Calculated properties

substrate-free ZrO2 film with a thickness of 6 cation layers, cut parallel to the (111) plane of the polar Pca21 crystal, c as the polar axis, negative surface decorated with H⁺ and positive surface with OH⁻, 2 of each per 1×2 cell of area 92 Å²; r²SCAN+rVV10 (remark: not checked against measurements); average bond length of 2-fold coordinated O at the negative polar surface 2.01 Å; mean atoms-in-molecules (AIM) charge per O atom bonded to 2 cations at the negative (P−) polar face -1.28 e; average bond length of 3-fold coordinated O at the negative polar surface 2.16 Å; mean atoms-in-molecules (AIM) charge per O atom bonded to 3 cations at the negative (P−) polar face -1.34 e; average bond length of 4-fold coordinated O at the negative polar surface 2.19 Å; mean atoms-in-molecules (AIM) charge per O atom bonded to 4 cations at the negative (P−) polar face -1.34 e
substrate-free HfO2 film with a thickness of 3 cation layers, cut parallel to the (001) plane of the polar Pca21 crystal, P ∥ c, 2 H2O(ads) per face and 1 H⁺ transferred (+ face → − face) per 26 Å² cell; r²SCAN+rVV10 (remark: not checked against measurements); average bond length of 2-fold coordinated O at the positive polar surface 2.01 Å; mean net Bader charge of O coordinated to 2 metal atoms at the positive polar face -1.29 e; mean length of the bonds from OH to its 2 coordinating metal ions at the positive polar termination 2.16 Å; Bader charge averaged over OH species bonded to 2 cations at the surface with positive bound charge -0.68 e
a free-standing (110) film of 8 cation layers cut from monoclinic (P21/c) Hf0.5Zr0.5O2, Hf and Zr in alternate planes, 1×2 cell, bare; r²SCAN+rVV10 (remark: not checked against measurements); average bond length of 2-fold coordinated O at the surface with the lower vacuum level 1.99 Å; average Bader charge of O bonded to 2 cations at the surface with the lower vacuum level -1.24 e; average bond length of 3-fold coordinated O at the surface with the lower vacuum level 2.11 Å; average Bader charge of O bonded to 3 cations at the surface with the lower vacuum level -1.31 e